Calculated properties

At the r2SCAN level, tetragonal Sm2PbO (space group P4/nmm) (remark: 4f moments left out) shows a magnetic moment of 0.00 μ_B/atom.
According to r2SCAN+rVV10, NaSn(HPO4)F (space group P21/c) has an E_form of -2.16 eV per atom.
According to r2SCAN, TaNb8 (space group I4/mmm) has an E_form of 0.00 eV per atom.
At the r2SCAN+D4 level, trigonal PtTeSe (space group P3m1) shows a mean atomic volume of 22.8 Å^3/atom.
At the r2SCAN+rVV10 level, natisite-type Li2TiSiO5 shows a shear elastic modulus of 70 GPa and a tensile modulus of 176 GPa.
According to r2SCAN+D4, triclinic ordered GeTe0.75Se0.25 (space group P-1) has an exfoliation energy of 22.4 meV/Å^2, an isolated-layer ionization energy IE (work function if metallic) of 4.332 eV, a net magnetic moment per unit area of a freestanding monolayer of 0 μB per nm², a computed difference between the minimum direct gap and the fundamental band gap of the freestanding monolayer of 0.00 eV and a computed band gap shift of the free-standing single layer relative to the bulk of 0.42 eV.
According to the study of adsorption in HSE06+D4 (starting from r2SCAN's structures), a (0001) slab of rhombohedral MgZr4C3 (space group R-3m) has an E_ads(H) from HSE06+D4 of -1.61 eV, an E_ads(S) from HSE06+D4 of -4.25 eV and a hydrogen adsorption energy minus sulfur adsorption energy using HSE06 with the D4 dispersion correction of 2.64 eV.
According to r2SCAN, a (2 1 1) slab of tetragonal Zr3Si2 (space group P4/mbm) has a specific surface energy of 1.98 J m⁻².
According to r2SCAN, orthorhombic Ba4Mn3O10 (space group Cmce) has a calculated density of 6.11 g/cm^3, an energy above the convex hull of competing phases of -10 meV atom⁻¹ and a cohesion energy of 5.39 eV per atom.
At the HSE06 level, orthorhombic Ni5ZrO4(BO3)2 (space group Pmc21) shows a computed electronic band gap of 2.77 eV.
According to HSE06, rhombohedral In2TeS2 (space group R3m) has a computed electronic band gap of 1.48 eV.
According to r2SCAN+rVV10, a (0 1 0) slab of edgarbaileyite (Hg6Si2O7) has a specific surface energy of 0.59 J m⁻².
According to r2SCAN, rhombohedral Fe5Co4Ge (space group R-3m) has a mean atomic volume of 11.4 Å^3/atom.
At the r2SCAN+U+rVV10 level, rhombohedral CrVO3 (space group R3c) shows a mean atomic volume of 9.8 Å^3/atom.
According to r2SCAN, a neutral zinc vacancy (VZn) in orthorhombic Ba3RhZn3 (space group Cmcm) has a change in total cell magnetization due to one vacancy of 0.97 μ_B.
At the r2SCAN+rVV10 level, the (310) surface of Th2Ag (space group I4/mcm) shows a specific surface energy of 1.43 J m⁻².